Calculated properties

In experiments on PdIn (Pm-3m), a = 3.249 Å (B2). With GGA-PBE, we obtain for cubic PdIn [Pm-3m] an average nearest-neighbor distance of 2.857 Å, a lattice parameter a of 3.299 Å and an average of the 8 shortest interatomic distances from the Pd site of 2.857 Å.
Calculations on Nb6Fe7 mu phase (+2% biaxial (0001) strain at constant perpendicular cell length) with SevenNet-l3i5 (machine-learned potential) yield a ΔE vs. the undeformed cell of 14.13 meV atom⁻¹ and a mean in-plane normal stress in the tension-positive convention of 7.630 GPa.
Calculations on Na2ZnHfO4 [C2/m] with SevenNet-l3i5+D3(BJ) (machine-learned potential) yield a ΔEf of -2.37 eV/atom.
With PET-OMat-S (machine-learned potential), we obtain for orthorhombic lanthanum scandate (biaxially strained by -1% in the (001) plane) a ΔE vs. the undeformed cell of 2.194 meV atom⁻¹ and a mean in-plane normal stress in the tension-positive convention of -2.630 GPa.